Simulation summary

Q: What does optB88-vdW give for the (100) surface of LiInS2 [Pna21] (10.3 Å film) (remark: doubtful: it includes the strain energy of another functional's geometry)?
A: The surface energy is 0.7 J/m².

Q: What does PBEsol give for Ca2CdSbBi [Cmc21, orthorhombic]?
A: The bulk modulus K is 38 GPa.

Q: What does PBEsol give for LaB2C6 [P6/mmm] (remark: doubtful: the cell and its end members may not have kept one structure)?
A: The ΔE_mix vs. P6/mmm LaC8 and P6/mmm LaB8 is -281.9 meV per atom.

Task: estimate the HSE06 result for a (010) film of Sc2Ni2Zn (about 8 Å thick (on the ordered crystal's own axes), with Pt for the outermost Ni) (remark: doubtful).
Answer: electron work function 4.1 eV